{"formula": "Li8Ge", "sg": "I4/mmm", "xc": "OFR2", "density of states within about 0.2 eV of the Fermi level [states/eV per atom]": 0.315}
{"formula": "Fe6CN2", "sg": "P-31m", "xc": "OFR2", "density of states within about 0.2 eV of the Fermi level [states/eV per atom]": 0.854, "spin polarisation near the Fermi level [%]": -52.05, "largest spin moment on one atom [μB]": 1.610}
{"formula": "GaAu2Mg", "sg": "Fm-3m", "case": "biaxially strained by +1.6% in the (001) plane", "xc": "DFT (LDA)", "density of states within about 0.2 eV of the Fermi level [states/eV per atom]": 0.300, "mean Fermi velocity [10⁵ m/s]": 10.20}
{"formula": "In3Se4", "sg": "R-3m", "case": "-3.6% strain along the [1-100] axis, no transverse cell relaxation", "xc": "DFT (LDA)", "density of states within about 0.2 eV of the Fermi level [states/eV per atom]": 0.162}
{"formula": "Zr3LiO6", "sg": "Cm", "xc": "DFT (LDA)", "density of states within about 0.2 eV of the Fermi level [states/eV per atom]": 0.423}
{"formula": "Cd4GeTe5", "sg": "R-3m", "xc": "r2SCAN+SOC", "density of states within about 0.2 eV of the Fermi level [states/eV per atom]": 0.210}
{"formula": "Rh4CuAl5", "sg": "P4/mmm", "case": "+1.2% biaxial strain in the (001) plane", "xc": "BLYP", "remark": "doubtful", "density of states within about 0.2 eV of the Fermi level [states/eV per atom]": 0.341}
{"formula": "Al4N3P", "sg": "Amm2", "xc": "DFT (r2SCAN)", "density of states within about 0.2 eV of the Fermi level [states/eV per atom]": 0.026, "shear modulus (Hill average) [GPa]": 89.99, "Young's modulus (Hill average) [GPa]": 226.9, "Poisson's ratio (Hill average)": 0.261, "Vickers hardness (empirical estimate) [GPa]": 13.59, "longitudinal speed of sound in a polycrystal [km/s]": 9.659}
{"formula": "Hf8Mo", "sg": "I4/mmm", "case": "on the lattice of Ta8Mo", "xc": "DFT (LDA)", "density of states within about 0.2 eV of the Fermi level [states/eV per atom]": 1.218}
{"formula": "NiFe2W", "sg": "P4/mmm", "xc": "PBEsol+SOC", "density of states within about 0.2 eV of the Fermi level [states/eV per atom]": 0.869, "largest spin moment on one atom [μB]": 1.002, "largest orbital moment on one atom, in size [μB]": 0.036}
{"formula": "Ni6CoFe", "sg": "P4/mmm", "xc": "hybrid DFT (HSE06)", "density of states within about 0.2 eV of the Fermi level [states/eV per atom]": 0.198, "spin polarisation near the Fermi level [%]": 1.50, "largest spin moment on one atom [μB]": 3.493}
{"formula": "TaNb2W3Al2", "sg": "C2", "case": "on the lattice of TaMo2W3Al2", "xc": "optB88-vdW", "density of states within about 0.2 eV of the Fermi level [states/eV per atom]": 0.957}
{"formula": "VSiP", "sg": "P4/nmm", "case": "same cell size and shape as TaSiP", "xc": "DFT (PBEsol)", "density of states within about 0.2 eV of the Fermi level [states/eV per atom]": 0.297, "shear modulus (Hill average) [GPa]": 87.12, "Young's modulus (Hill average) [GPa]": 199.9, "elastic constant C11 [GPa]": 240.8, "elastic constant C12 [GPa]": 42.86, "elastic constant C13 [GPa]": 12.78}
{"formula": "Cu3Au2", "sg": "R-3m", "xc": "DFT (r2SCAN)", "density of states within about 0.2 eV of the Fermi level [states/eV per atom]": 0.287}
{"formula": "Zn3Pd2", "sg": "P-3m1", "case": "biaxially strained by +1% in the (0001) plane", "xc": "TM", "density of states within about 0.2 eV of the Fermi level [states/eV per atom]": 0.372, "energy relative to the unstrained cell [meV/atom]": 0.957, "mean in-plane stress, positive in tension [GPa]": 1.891}
{"formula": "VTa3C4", "sg": "Pm-3m", "case": "-0.8% uniaxial strain parallel to [001]", "xc": "DFT (LDA)", "density of states within about 0.2 eV of the Fermi level [states/eV per atom]": 0.448}